Simulation summary

With rev-vdW-DF2, we obtain for the bond-breaking step BH3* → BH2* + hydrogen adatom on molybdenum (110) with a preadsorbed N(CH3)2 density of 4.5 nm⁻² (cell cross-section 1.12 nm^2) (remark: the layer rearranges into a higher form than its reference, and a lower one may exist) a transition-state B–H bond length for the bond being broken of 1.59 Å, an imaginary frequency of the transition state (magnitude, rigid slab) of 504 cm-1, a net charge on the adsorbate at the saddle point (Bader partitioning) of -0.91 e and a ZPE difference between transition state and initial state of -0.10 eV.